compound & symmetry & method & L* value & a* coordinate in CIELAB color space & colour coordinate b* & colour coordinate C* (CIELAB) \\
\hline
NiP4 & C2/m, monoclinic & r²SCAN & 72 & 1 & 5 & 5 \\
BaCuMg2Se4 & Cmcm, orthorhombic & r²SCAN & 43 & 5 & -10 & 11 \\
Mg3RhIn4 & I4/mmm, tetragonal & r²SCAN & 86 & 0.00 & 2 & 2 \\
Sc3Rh4 & R-3, rhombohedral & r²SCAN & 76 & 5 & 5 & 7 \\
Sc2Pt3Cu3 & Pmmm, orthorhombic & r²SCAN & 80 & -1 & 2 & 3 \\
YIr2P & I4_1/amd, tetragonal & r²SCAN & 77 & -3 & 2 & 4 \\
YNiGa2 & Cmcm & r²SCAN & 77 & 4 & 6 & 7 \\
Sc3HfAs4 & Cmmm, orthorhombic & r²SCAN & 69 & -2 & -2 & 3 \\